Calculated properties

GGA-PBEsol predicts that ordered Cd0.8Hg0.2Se [R3m, #160] (remark: without LO-TO splitting) has a highest zone-center phonon frequency of 193 cm⁻¹.
HSEsol gives C5Nb2Si2Ti [P3m1, #156] a theoretical band gap of 0.00 eV.
PBEsol+DMFT predicts that iron metagermanate (FeGeO3) [Pmma, #51] (using the CuGeO3 cell parameters) has a theoretical band gap of 1.36 eV.
mTASK gives scheelite-type barium tungstate a theoretical band gap of 5.98 eV.